FeO2 (iron dioxide) [P4_2/mnm]; r2SCAN meta-GGA; max. atomic moment: 2.93 μB; saturation magnetization: 0.00 T; lowest energy among non-FM spin configurations, referenced to FM: -198 meV per magnetic atom
CsHgGaSe3 [C2/c]; r2SCAN+rVV10; volume: 30.8 Å³/atom
Bi2O3 [P-421c]; r2SCAN meta-GGA; modulus of rigidity: 30 GPa; Young modulus: 71 GPa [measured: Bi2O3 (β (tetragonal)): Young's modulus = 90 GPa (490 nm film on fused quartz, (021) oriented, nanoindentation)]
delta′-LiAl3 [Pm-3m], spin-orbit: if heavy; isotropic Eliashberg theory in r2SCAN; isotropic Eliashberg T_c (r2SCAN, SOC-corrected where applicable): 0.3 K
Cu2HfSe3 [C2/m], (40-1) surface; r2SCAN meta-GGA; specific surface energy: 0.29 J m-2
CaSiTeO6 [P312], temperature: 300; Boltzmann equation in PET-MAD, on a structure that the potential relaxed and DFT didn't; ratio of coherences' conductivity κ_C to total lattice thermal conductivity at 300 K (Boltzmann equation, machine-learned force field): 1.18 %; 4-phonon scattering normalised by total scattering for heat-transporting modes at 300 K (phonon Boltzmann equation, MLFF): 3.0 %; phonon mean free path at 50% cumulative lattice thermal conductivity at 300 K (BTE, machine-learning potential): 45.5 nm; a-axis lattice thermal conductivity at 300 K (BTE, machine-learned potential): 17.43 W m-1 K-1; κ_L along b at 300 K (BTE, MLIP): 17.43 W m-1 K-1; c-axis phonon thermal conductivity κ_ph at T = 300 K (Boltzmann transport equation, MLFF): 6.66 W m-1 K-1
chalcopyrite cadmium tin phosphide [I-42d], wavelength: 670, thickness: 2000, diameter: 20, bias: 3, gap: HSE06, bands: semilocal; a photodiode's simulation (drift-diffusion, with HSE06's gap and AMSET on r2SCAN's bands); photodetector bandwidth: 39.93 GHz; photodiode quantum efficiency (QE) at 670 nm: 100 %; bandwidth-efficiency product: 39.93 GHz; saturation photocurrent per unit area: 3586.8 A/cm²
Nb5P3 [I4/mcm]; DFT (PBEsol); formation enthalpy: -0.89 eV/atom
InO (indium monoxide) [R-3m]; DFT (PBEsol); formation enthalpy: -1.28 eV/atom
Sc3Ni2Os4 [C2/m]; r2SCAN meta-GGA; magnetic moment: 0.00 μB per atom
T2-MgAl2C2; r2SCANh, of the electrons alone, at long wavelengths; birefringence: 0.174; refractive index: 2.647
Gd3PS3 [Pm-3m]; r2SCAN meta-GGA; modulus of rigidity: 50 GPa; Young modulus: 125 GPa
HfW2O8 [C2/m], (001) surface; r2SCAN meta-GGA; specific surface energy: 0.18 J m-2
Lu2ZrS5 [C2/m]; r2SCAN+rVV10; crystallographic density D_x: 5.20 g/cm³; formation energy with respect to competing phases: 29 meV/atom; atomization energy per atom: 5.92 eV/atom
Lu4In2O9 [C2/c]; HSE06 hybrid DFT; magnetic moment: 0.00 μB per atom
Si2(CN2)N2 [Aea2]; r2SCAN, of the electrons alone, at long wavelengths; birefringence: 0.402; refractive index: 1.828
AcCd2Ga2 [I4/mmm], spin-orbit: if heavy; Ziman's formula (on r2SCAN's electron-phonon coupling, with PBEsol's spin-orbit correction); temperature coefficient of the phonon-limited resistivity at 300 K (r2SCAN, with any spin-orbit correction): 0.349 % per K
CsRb2TlRe4Se10 [R3], temperature: 300; Boltzmann equation in PET-MAD, on a structure that the potential relaxed and DFT didn't; ratio of coherences' conductivity κ_C to total lattice thermal conductivity at 300 K (Boltzmann equation, machine-learned force field): 67.00 %; 4-phonon scattering normalised by total scattering for heat-transporting modes at 300 K (phonon Boltzmann equation, MLFF): 11.0 %; phonon mean free path at 50% cumulative lattice thermal conductivity at 300 K (BTE, machine-learning potential): 13.7 nm; a-axis lattice thermal conductivity at 300 K (BTE, machine-learned potential): 0.20 W m-1 K-1; κ_L along b at 300 K (BTE, MLIP): 0.20 W m-1 K-1; c-axis phonon thermal conductivity κ_ph at T = 300 K (Boltzmann transport equation, MLFF): 0.20 W m-1 K-1
NbCoPb [F-43m], (100) surface, no spin; r2SCAN meta-GGA; electron work function: 3.68 eV
fluorite-type nickel disilicide, (111) surface, ISPIN = 1; r2SCAN meta-GGA; electron work function: 4.66 eV [measured: NiSi2 (Fm-3m): work function = 5.03 eV]
Ge2Te3 [R-3], temperature: 300; r2SCAN+D4; lattice thermal conductivity along the most conductive direction at 300 K (BTE, r2SCAN): 0.69 W m-1 K-1; average lattice thermal conductivity κ_L at 300 K without isotope scattering (Boltzmann transport equation, r2SCAN): 0.56 W m-1 K-1; Γ_4ph/Γ_total of heat-carrying phonons at 300 K (r2SCAN, BTE): 20.8 %; Λ at κ_cum/κ_L = 0.5 (r2SCAN phonon BTE, 300 K): 5.0 nm; κ_L along a at 300 K (BTE, r2SCAN): 0.69 W m-1 K-1; r2SCAN lattice thermal conductivity κ_L in the b direction at 300 K from the phonon Boltzmann equation: 0.69 W m-1 K-1
Mg6SnO3 [P-3m1]; r2SCAN meta-GGA; bulk modulus B_0: 81 GPa
HfTa8MoGa2 [Cccm], (151) surface; r2SCAN meta-GGA; specific surface energy: 2.41 J m-2
Pt2TiO6 [P321], (12-31) surface; r2SCAN+U (remark: may be polar); specific surface energy: 1.76 J m-2